| formula | system | functional | remark | transition-state destabilization relative to the clean surface, both energies referenced to the gas (positive = less stable) [eV] |
|---|---|---|---|---|
| the reaction AlH(CH3)2* → Al(CH3)2* + H* on Al-terminated Al3Ta(110) precovered with 8.6 Cl per nm² | 1.4 nm² cell | optB88-vdW//rev-vdW-DF2 | the same calculation in rev-vdW-DF2 missed its lab check on clean surfaces' barriers; the layer has a lower arrangement that the search missed; the surface itself rearranges; counts from the reactant's rearranged layer; may include a further rebuilding of the surface; the barrier may be too low, as DFT didn't follow the whole path; it binds differently on the clean surface | 0.21 |
| reaction Rh(C2H4)2(acac)* → Rh(CH3C(O)CHC(CH2)O)(C2H4)2* + H* on Rh(211) precovered with 1.7 acac per nm² | 1.78 nm² cell, acac: acetylacetonate | rev-vdW-DF2 | this method missed its lab check on clean surfaces' barriers; it binds differently on the clean surface | 1.64 |
| HCOOH* → HCOO* + H* on acac-precovered Ir(111) (3.1 acac/nm²) | 1.61 nm² cell, acac: acetylacetonate | RPBE//rev-vdW-DF2 | the layer has a lower arrangement that the search missed; counts from the reactant's rearranged layer; the top may be too high, as its layer is in a higher form than the reactant's; the search may have missed a lower arrangement of the layer; it binds differently on the clean surface; the clean surface's cell may differ in width | 1.34 |
| surface reaction CH3OH* → CH3O* + H* over Ru(10-15) at a chd coverage of 1.2 per nm² | 1.69 nm² cell, chd: 1,3-cyclohexadiene | optB88-vdW//rev-vdW-DF2 | the same calculation in rev-vdW-DF2 missed its lab check on clean surfaces' barriers; the clean surface's cell may differ in width | 0.32 |
| the reaction Al(C2H5)3* → Al(C2H5)2* + C2H5* on Al-terminated γ-TiAl(110) precovered with 2.9 CH3CH(CH3)O per nm² | 1.37 nm² cell | r²SCAN+rVV10//rev-vdW-DF2 | the same calculation in rev-vdW-DF2 missed its lab check on clean surfaces' barriers; the saddle has no imaginary mode on a rigid slab; the slab's lower magnetic state isn't used; it binds differently on the clean surface | 0.23 |
| surface reaction Mo((CH3)3CN)2Cl2(a) → Mo((CH3)3CN)2Cl(a) + Cl(a) on Mo(110) with a preadsorbed Si density of 11.4 nm⁻² | periodic surface cell of 1.75 square nanometres | RPBE//rev-vdW-DF2 | the surface itself rearranges; the clean surface's value is doubtful | 2.31 |
| WOCl4* → WCl4* + O* on Cl-precovered, Si-terminated tetragonal WSi2(112) (6.4 Cl/nm²) | periodic surface cell of 1.24 square nanometres | r²SCAN+rVV10//rev-vdW-DF2 | the same calculation in rev-vdW-DF2 missed its lab check on clean surfaces' barriers; the layer has a lower arrangement that the search missed; the saddle has no imaginary mode on a rigid slab; the surface itself rearranges; the layer rearranges into a higher form than its reference, and a lower one may exist; may include a further rebuilding of the surface; the clean surface was searched harder than the layer; DFT didn't follow the whole path; the saddle is mainly another motion than the bond's breaking; it binds differently on the clean surface | 2.41 |
| the reaction AlCl3* → AlCl2* + Cl* on Al-terminated RuAl(100) precovered with 1.9 chd per nm² | 1.61 nm² cell, chd: 1,3-cyclohexadiene | r²SCAN+rVV10//rev-vdW-DF2 | the same calculation in rev-vdW-DF2 missed its lab check on clean surfaces' barriers; the saddle has no imaginary mode on a rigid slab; the clean surface's cell may differ in width; the clean surface's value is doubtful | -0.12 |
| dissociation of adsorbed Al(CH3)3 into adsorbed Al(CH3)2 and CH3 on the Al/Sc-terminated Al3Sc(111) surface bearing 4.3 N(CH3)2 per nm² | periodic surface cell of 1.16 square nanometres | rev-vdW-DF2 | this method missed its lab check on clean surfaces' barriers; the saddle has no imaginary mode on a rigid slab; the layer rearranges into a higher form than its reference, and a lower one may exist; the barrier may be too low, as DFT didn't follow the whole path; it binds differently on the clean surface | 1.22 |
| the reaction SiH3N(CH3)2* → SiH2N(CH3)2* + H* on Si-terminated C54-TiSi2(111) precovered with 4.4 CH3CH(CH3)O per nm² | 1.36 nm² cell | RPBE//rev-vdW-DF2 | the layer has a lower arrangement that the search missed; the surface itself rearranges; counts from the reactant's rearranged layer; the top may be too high, as its layer is in a higher form than the reactant's; the search may have missed a lower arrangement of the layer; it binds differently on the clean surface | 3.14 |
| reaction Co(iPr-dad)2* → Co(CH3CH(CH3)NCHCNCH(CH3)CH3)(iPr-dad)* + H* on Si-terminated CoSi2(111) precovered with 16.1 Si per nm² | 1.49 nm² cell, iPr-dad: 1,4-diisopropyl-1,4-diazabutadiene | rev-vdW-DF2 | this method missed its lab check on clean surfaces' barriers; the barrier may be too high, as the path starts above the reactants' lowest state; it binds differently on the clean surface | 0.12 |
| Si3H8* + Cl* → SiH3SiH2SiH2* + HCl* step on Si-terminated NiSi2(111) bearing a Cl precoverage of 8.7 atoms per nm² | periodic surface cell of 1.15 square nanometres | r²SCAN+rVV10//rev-vdW-DF2 | the same calculation in rev-vdW-DF2 missed its lab check on clean surfaces' barriers; the barrier may be too high, as the path starts above the reactants' lowest state; the surface itself rearranges; the layer rearranges into a higher form than its reference, and a lower one may exist; only an estimate, as no saddle converged | 2.62 |
| surface reaction SiH3CH3* → SiH2CH3* + H* on CsCl-type RuSi (110), Ru/Si-terminated, carrying 14.4 Si per nm² beforehand | periodic surface cell of 0.97 square nanometres | optB88-vdW//rev-vdW-DF2 | the same calculation in rev-vdW-DF2 missed its lab check on clean surfaces' barriers; it binds differently on the clean surface | 1.56 |
| reaction SiH2I2* → SiH2I* + I* on Si-terminated tetragonal MoSi2(112) precovered with 3.6 (Cp) per nm² | periodic surface cell of 1.65 square nanometres | optB88-vdW//rev-vdW-DF2 | the same calculation in rev-vdW-DF2 missed its lab check on clean surfaces' barriers; the layer rearranges into a higher form than its reference, and a lower one may exist; the search may have missed a lower arrangement of the layer; the clean surface's cell may differ in width | 1.03 |
| the reaction RhCl(CO)2* → RhCl(CO)* + CO* on Al/Rh-terminated RhAl(110) precovered with 15.8 Rh per nm² | 1.01 nm² cell | optB88-vdW//rev-vdW-DF2 | the same calculation in rev-vdW-DF2 missed its lab check on clean surfaces' barriers; the surface itself rearranges; the clean surface's value is doubtful | -0.70 |
| SiH3Cl(ads) → SiH2Cl(ads) + H(ads) on TaSi2(10-12) (Si termination, F precoverage 15.7 nm⁻²) | periodic surface cell of 1.53 square nanometres | optB88-vdW//rev-vdW-DF2 | the same calculation in rev-vdW-DF2 missed its lab check on clean surfaces' barriers; the layer has a lower arrangement that the search missed; the surface itself rearranges; counts from the reactant's rearranged layer; the top may be too high, as its layer is in a higher form than the reactant's; the search may have missed a lower arrangement of the layer; may include a further rebuilding of the surface; the saddle is mainly another motion than the bond's breaking; it binds differently on the clean surface | 1.69 |
| reaction SiH2I2* → SiHI2* + H* on Si-terminated PtSi(011) (axes b < a < c) precovered with 3.8 CH2CHCH2 per nm² | periodic surface cell of 1.58 square nanometres | r²SCAN+rVV10//rev-vdW-DF2 | the same calculation in rev-vdW-DF2 missed its lab check on clean surfaces' barriers; the barrier may be too high, as the path starts above the reactants' lowest state; the layer rearranges into a higher form than its reference, and a lower one may exist; it binds differently on the clean surface | 0.86 |
| reaction SiH3Cl* → SiH2Cl* + H* on Ni/Si-terminated NiSi(111) with 1.9 dmap (1-dimethylamino-2-propoxide) per nm² preadsorbed | 1.54 nm² cell, dmap: 1-dimethylamino-2-propoxide | r²SCAN+rVV10//rev-vdW-DF2 | the same calculation in rev-vdW-DF2 missed its lab check on clean surfaces' barriers; the layer has a lower arrangement that the search missed; it binds differently on the clean surface; the clean surface's cell may differ in width; the clean surface's value is doubtful | -0.44 |